1. Ca2ScTaO6 [Fm-3m]: hybrid DFT (HSE06) mass density 5.193 g cm⁻³, mean nearest-neighbour distance 2.143 Å, a 8.012 Å, mean interatomic distance between calcium and its 12 nearest neighbouring atoms 2.833 Å
2. Y2Co2Ga [P4/mbm]: r2SCAN+rVV10 density of electronic states g(E) within roughly 0.4 eV on either side of the Fermi level 0.789 states/eV per atom, spin polarization ratio near the Fermi energy -34.02 %, largest atomic spin magnetic moment 1.389 Bohr magnetons